DFT results

With PET-MAD-S 1.6 (machine-learned potential), we obtain for cubic SrPd4Ag intermetallic (space group No. 216) a K0 of 104 GPa.